DFT results

[ωB97M-V without VV10//ωB97X-D3(BJ)] gaseous Cl2O, name: dichlorine monoxide (remark: not checked against measurements): mean static electronic polarisability = 5.61 Å³
[ωB97M-V without VV10//ωB97X-D3(BJ)] gaseous CH2FCHF, name: 1,2-difluoroethyl radical (remark: not checked against measurements): mean static electronic polarisability = 4.36 Å³
[ωB97M-V without VV10//ωB97X-D3(BJ)] gaseous TiMeF2, name: difluoro(methyl)titanium (remark: not checked against measurements): mean static electronic polarisability = 7.22 Å³
[ωB97M-V without VV10//ωB97X-D3(BJ)] gaseous AlH3(OH2), name: aquatrihydridoaluminium (remark: not checked against measurements): mean static electronic polarisability = 6.11 Å³
[ωB97M-V without VV10//ωB97X-D3(BJ)] gaseous GeCl2(OtBu), name: (tert-butoxo)dichlorogermanium (remark: not checked against measurements): mean static electronic polarisability = 17.2 Å³
[ωB97M-V without VV10//ωB97X-D3(BJ)] gaseous SiMe2(OEt)2, name: diethoxydimethylsilane (remark: not checked against measurements): mean static electronic polarisability = 15.9 Å³
[ωB97M-V without VV10//ωB97X-D3(BJ)] gaseous TiCl4(NCMe), name: (acetonitrile)tetrachlorotitanium (remark: not checked against measurements): mean static electronic polarisability = 19.0 Å³
[ωB97M-V without VV10//ωB97X-D3(BJ)] gaseous HfCl(OH)2, name: chlorodihydroxohafnium (remark: not checked against measurements): mean static electronic polarisability = 10.4 Å³
[ωB97M-V without VV10//ωB97X-D3(BJ)] gaseous AlCl2(NCO), name: dichloro(isocyanato)aluminium (remark: not checked against measurements): mean static electronic polarisability = 10.5 Å³
[ωB97M-V without VV10//ωB97X-D3(BJ)] gaseous TiF4(PMe3), name: tetrafluoro(trimethylphosphine)titanium (remark: not checked against measurements): mean static electronic polarisability = 14.8 Å³
[ωB97M-V without VV10//ωB97X-D3(BJ)] gaseous WHCl2, name: dichlorohydridotungsten (remark: not checked against measurements): mean static electronic polarisability = 10.7 Å³
[ωB97M-V without VV10//ωB97X-D3(BJ)] gaseous InOI, name: iodooxoindium (remark: not checked against measurements): mean static electronic polarisability = 11.1 Å³
[ωB97M-V without VV10//ωB97X-D3(BJ)] gaseous Mo(vinyl)F5, name: pentafluoro(vinyl)molybdenum (remark: not checked against measurements): mean static electronic polarisability = 11.1 Å³
[ωB97M-V without VV10//ωB97X-D3(BJ)] gaseous P(NMe2), name: (dimethylamido)phosphorus (remark: not checked against measurements): mean static electronic polarisability = 10.1 Å³
[ωB97M-V without VV10//ωB97X-D3(BJ)] gaseous GeBrI, name: bromoiodogermylene (remark: not checked against measurements): mean static electronic polarisability = 13.7 Å³
[ωB97M-V without VV10//ωB97X-D3(BJ)] gaseous GaMe, name: methylgallium (remark: not checked against measurements): mean static electronic polarisability = 8.10 Å³
[ωB97M-V without VV10//ωB97X-D3(BJ)] gaseous SbH2(tBu), name: (tert-butyl)dihydridoantimony (remark: not checked against measurements): mean static electronic polarisability = 14.4 Å³
[ωB97M-V without VV10//ωB97X-D3(BJ)] gaseous Co(OAc), name: (acetato)cobalt (remark: not checked against measurements): mean static electronic polarisability = 9.11 Å³
[ωB97M-V without VV10//ωB97X-D3(BJ)] gaseous SiH(NEt2), name: (diethylamido)hydridosilicon (remark: not checked against measurements): mean static electronic polarisability = 13.9 Å³
[ωB97M-V without VV10//ωB97X-D3(BJ)] gaseous InBr3(py), name: tribromo(pyridine)indium (remark: not checked against measurements): mean static electronic polarisability = 24.6 Å³
[ωB97M-V without VV10//ωB97X-D3(BJ)] gaseous Ge(NH2)4, name: tetraaminogermane (remark: not checked against measurements): mean static electronic polarisability = 9.91 Å³
[ωB97M-V without VV10//ωB97X-D3(BJ)] gaseous Zr(SH)4, name: tetrakis(sulfanyl)zirconium (remark: not checked against measurements): mean static electronic polarisability = 19.7 Å³
[ωB97M-V without VV10//ωB97X-D3(BJ)] gaseous ZrS, name: zirconium monosulfide (remark: not checked against measurements; a ground state's spin is unsure; spin-contaminated): mean static electronic polarisability = 17.8 Å³
[ωB97M-V without VV10//ωB97X-D3(BJ)] gaseous Ru(EtCp)Me(CO)2, name: dicarbonyl(ethylcyclopentadienyl)(methyl)ruthenium (remark: not checked against measurements): mean static electronic polarisability = 22.6 Å³